Q: What does r2SCAN give for an arsenic dopant on an indium site in InP (charge 0, atom: P with 1 As at 2.51 Å and 3 In at 2.57 Å, 2.5 Å from the defect)?
A: The ground-state q_Bader(P) is -0.71 e and the defect-induced change in the Bader charge on phosphorus is 0.11 e.

Task: estimate the r2SCAN result for the phosphorus self-interstitial in GaP (charge +1, atom: P with 1 P at 2.19 Å and 3 Ga at 2.35 to 2.45 Å, bonded to the defect's own P).
Answer: ground-state q_Bader(P) -0.58 e and defect-induced change in the Bader charge on phosphorus 0.22 e

Q: What does r2SCAN give for the carbon-phosphorus pair (Cᵢ–P(C)) in 4H-SiC in P6₃mc, No. 186 (4H polytype, charge +1, on the C site with 4 Si at 1.89 Å, atom: P with 1 C at 1.87 Å and 4 Si at 2.14 to 2.28 Å, part of the defect)?
A: The ground-state q_Bader(P) is -1.27 e.

Task: estimate the r2SCAN result for the phosphorus-carbon pair (P(Ge)–C(Ge)) in Ge (at the measured lattice, charge -1, atom: P with 3 Ge at 2.36 to 2.37 Å, part of the defect).
Answer: ground-state q_Bader(P) -0.51 e

Q: What does r2SCAN give for substitutional P solute on the N site at the (0001) growth fault (I1) in GaN in P6₃mc, No. 186 (charge 0)?
A: The QTAIM charge of P in the site adjacent to the fault plane is -1.10 e, the shortest interatomic distance from P at the site adjacent to the fault plane (closest site) is 2.2 Å, the Bader charge on P in the bulk-like region far from the fault is -1.11 e, the nearest-neighbor distance of P far from the fault is 2.199 Å and the relaxation volume far from the fault is 14.4 Å^3.

Q: What does r2SCAN give for the hydrogen-phosphorus pair (Hᵢ–P(Se)) in 2H-WSe₂ (2H polytype, at the measured lattice, charge 0, atom: P with 1 H at 1.41 Å, 3 W at 2.38 Å and 1 Se at 3.05 Å, part of the defect)?
A: The ground-state q_Bader(P) is 0.02 e.

Task: estimate the r2SCAN on r2SCAN+rVV10 geometries result for a P atom (bonded to 3 H, and to Ru of the surface) of intact adsorbed PH3 on Ru(0001), with a full layer of H in fcc hollows (coverage 0.99 per nm²).
Answer: ground-state partial charge on P from Bader analysis 1.68 e, Bader charge of P with the core hole (hole charge included) 0.36 e and adsorbate Bader electron gain in the core-hole state (overstates charge transfer) 0.75

Task: estimate the r2SCAN on r2SCAN+rVV10 geometries result for a P atom (bonded to 2 Ni and 2 Al of the surface) of reacted PCl3 (split into P (on Al and Ni) and 3 × Cl (on Al and Ni)) on bare (110) face of NiAl (coverage 1.08 per nm²) (remark: other products may be lower).
Answer: ground-state partial charge on P from Bader analysis -0.98 e, Bader charge of P with the core hole (hole charge included) -1.06 e and adsorbate Bader electron gain in the core-hole state (overstates charge transfer) 1.09